{"compound": "ScGa5B2N8", "space_group": "P3m1", "system": "at the lattice parameters of ScAl5B2N8", "method": "HSE06", "calculated energy band gap [eV]": 3.32}